Calculated properties

rev-vdW-DF2 predicts that IrTeF (P3m1) has a lowest optical phonon frequency at Γ (imaginary shown as negative) of 142.0 1/cm.
SevenNet-0 (machine-learned potential) predicts that Pd8Fe (I4/mmm) has a lowest optical phonon frequency at Γ (imaginary shown as negative) of 79.34 1/cm.
PBEsol predicts that ordered Mg0.25Zn0.75Se (P-43m) has a lowest optical phonon frequency at Γ (imaginary shown as negative) of 66.04 1/cm, an average high-frequency dielectric constant of 6.649, a zero-frequency electronic refractive index (directional average) of 2.579 and a birefringence Δn (n_e − n_o) of 0.000.
PBEsol predicts that KHI2 (R-3m) has a lowest optical phonon frequency at Γ (imaginary shown as negative) of 39.81 1/cm, an average high-frequency dielectric constant of 2.813, a zero-frequency electronic refractive index (directional average) of 1.677 and a birefringence Δn (n_e − n_o) of 0.398.
PBEsol gives AuMgSb (F-43m) ((001)-plane biaxial strain: -2%) a lowest optical phonon frequency at Γ (imaginary shown as negative) of 126.9 1/cm.
MEAM (force field) predicts that Cu13Pd2 (P-1) has a lowest optical phonon frequency at Γ (imaginary shown as negative) of 105.6 1/cm.
PBEsol gives InRu3Ta8 (P4/mmm) a lowest optical phonon frequency at Γ (imaginary shown as negative) of 42.86 1/cm.
PBEsol predicts that Bi3Ni2MnS6 (C2/m) has a lowest optical phonon frequency at Γ (imaginary shown as negative) of 31.22 1/cm.
MACE-MPA-0 (machine-learned potential) gives Ni2CoFeB4 (Pm) a lowest optical phonon frequency at Γ (imaginary shown as negative) of 157.1 1/cm.
PBEsol gives Cu4Ni3Rh (I4/mmm) a lowest optical phonon frequency at Γ (imaginary shown as negative) of 126.8 1/cm.
r²SCAN+D3(BJ) predicts that C3H5N3O8 (Cmc2_1) has a lowest optical phonon frequency at Γ (imaginary shown as negative) of 38.40 1/cm.
r²SCAN predicts that RhCoFeV (Pmmm) (remark: doubtful) has a lowest optical phonon frequency at Γ (imaginary shown as negative) of 163.4 1/cm.